First-principles data

## AlGaIn2N4 (P3m1), -1.6% (0001) biaxial strain
PBEsol results
V/N: 12.9 Å^3/atom

## NbPO5 (Cc)
optB88-vdW results
remark: doubtful: it includes the strain energy of another functional's geometry
ΔHf: -2.40 eV per atom